Computed values

the gas-phase ligand exchange Pt(CH3)2F4 + Al(CH3)3 → Pt(CH3)3F3 + Al(CH3)2F; ωB97M-V//ωB97X-D3(BJ) (remark: not checked against measurements; a species has a lower, rearranged form); reaction enthalpy at 298 K -228.4 kJ/mol; Gibbs energy of reaction at 100 °C and 1 bar -229.5 kJ/mol; Gibbs energy of reaction at 200 °C and 1 bar -230.4 kJ/mol; Gibbs energy of reaction at 300 °C and 1 bar -231.3 kJ/mol; Gibbs energy of reaction at 400 °C and 1 bar -232.3 kJ/mol